Simulation summary

wurtzite ZnO (P63mc), Cr on Zn's site, charge +2, spin 1, about C3v symmetry, nucleus: Zn with 4 O at 1.93 to 2.13 Å, 3.27 Å from the atom with the most spin, mean of 3 alike by PBEsol on HSE06 geometries -> quadrupole coupling eQVzz/h of ⁶⁷Zn 26.9 MHz, net spin on the atom (in its Voronoi cell) 0.005 electrons